HSE predicts that NaLiMgSe2 [P3m1, #156] has a net magnetic moment μ of 0.00 μB/atom.

rev-vdW-DF2 predicts that PbAc2I2 [R-3m, #166] has a net magnetic moment μ of 0.00 μB/atom.

r2SCAN+rVV10 predicts that La5P4Se [Immm, #71] has a net magnetic moment μ of 0.00 μB/atom.

r²SCAN gives Tl2Sn3O7 [P-1, #2] a net magnetic moment μ of 0.00 μB/atom.

r2SCAN+rVV10 predicts that Pt3O4 [Pm-3n] has a net magnetic moment μ of 0.00 μB/atom.

r²SCAN gives NaLa [P-3m1, #164] a net magnetic moment μ of 0.00 μB/atom.

vdW-DF3-opt2 gives BiICl2 [P-1, #2] a net magnetic moment μ of 0.00 μB/atom.

r²SCAN gives AuGa [Pnma, #62] a net magnetic moment μ of 0.00 μB/atom.

r2SCAN+rVV10 gives MgZn2S3 [Cmc2_1, #36] a net magnetic moment μ of 0.00 μB/atom.

r²SCAN predicts that Ni21Sn2B6 [Fm-3m] has a net magnetic moment μ of 0.05 μB/atom.

r2SCAN+rVV10 predicts that Mg2Zr3 [P-3m1] has a net magnetic moment μ of 0.00 μB/atom.

r²SCAN gives Ca2H3Br [P-3m1, #164] a net magnetic moment μ of 0.00 μB/atom.

r²SCAN predicts that LaNiGe [Pnma, #62] has a net magnetic moment μ of 0.00 μB/atom.

r²SCAN gives reidite (ZrSiO4) a net magnetic moment μ of 0.00 μB/atom.

r²SCAN predicts that Zn3S2Cl2 [Cm, #8] has a net magnetic moment μ of 0.00 μB/atom.

r²SCAN gives LiScSb [F-43m, #216] a net magnetic moment μ of 0.00 μB/atom.

r2SCAN+rVV10 gives PbTi2SnO6 [P4mm] a net magnetic moment μ of 0.00 μB/atom.

GGA-PBEsol predicts that BaSr2TiO5 [P4/mmm, #123] has a net magnetic moment μ of 0.00 μB/atom.

GGA-PBE predicts that AcTe [Fm-3m, #225] has a net magnetic moment μ of 0.00 μB/atom.

HSE06+D3 predicts that NbSe2Cl2 [P-1, #2] has a net magnetic moment μ of 0.00 μB/atom.

r²SCAN predicts that Gd2Pt6Cu2B [Amm2, #38] (remark: the magnetic order is undecided) has a net magnetic moment μ of 1.29 μB/atom.

GGA-PBEsol gives ZrTcSi [P-62m] a net magnetic moment μ of 0.00 μB/atom.

r²SCAN predicts that Na2ZrF6 [P-1, #2] has a net magnetic moment μ of 0.00 μB/atom.

r²SCAN gives Cu2InNbSe4 [Ama2] a net magnetic moment μ of 0.00 μB/atom.